First-principles data

- MoCl<sub>5</sub>* → MoCl<sub>4</sub>* + Cl* on Mo(321) already carrying 5.4 × 10¹⁴ Si adatoms/cm², surface cell area 1.11 nm²: harmonic transition-state theory on RPBE//rev-vdW-DF2 (remark: may be too fast, as any rise to the separated fragments isn't counted) log₁₀ of the surface reaction probability per collision from the gas phase at 300 °C 0.0
- GaN, B substitutional on Ga complexed with a Li substitutional on Ga, charge -1, C1 symmetry, local vibrational mode: the 4th highest of 9, in a phonon gap: r2SCAN meta-GGA (remark: its lab check passed, but had no case like this) vibrational frequency in the harmonic approximation 481 cm^-1, harmonic local-mode frequency with boron-10 substituted for the defect's boron-11 atom 483 cm^-1
- short-circuited RuAl(110)/Hf<sub>0.5</sub>Zr<sub>0.5</sub>O<sub>2</sub>(001)/RuAl(110) capacitor with a ferroelectric Pca2_1 film, 8 cation planes thick, ordered alloy, CsCl-type RuAl strained to fit the film, abrupt single-domain model, polarization counted from cubic fluorite, with 1/2 O removed and 1/2 F added for each outermost cation at its top interface, polarized toward the top interface, at the interface that the polarization points toward: r2SCAN+rVV10 (remark: not checked against measurements; the film reconstructed here) areal density of O(film)–Al(electrode) contacts 1.3 per nm², smallest interatomic separation between film-side O and electrode-side Al 2.05 Å, mean separation of film O and electrode Al atoms in contact across the interface 2.05 Å, areal density of O(film)–Ru(electrode) contacts 3.8 per nm², smallest interatomic separation between film-side O and electrode-side Ru 2.15 Å, mean separation of film O and electrode Ru atoms in contact across the interface 2.30 Å
- single Rh adatom at a square-microfacet (A-type) step on the Al(111) surface: r2SCAN+rVV10 (remark: this method missed its lab check on metal adatoms; one such structure, met by chance) adsorption energy vs. the gas-phase atom in the incorporated or restructured geometry -7.361 eV